Within HSEsol, an In dopant on a Sn site (site 2 of 2) in PbSn2HgTe4 in No. 10 (12.5% In substitution) is found to have a density of states within about 0.4 eV of the Fermi energy of 0.262 states/eV per atom.

La3NiSi3(010) in No. 44 (d_slab = 4.3 Å) was studied in PBEsol, where its surface energy σ equals 1.32 J/m².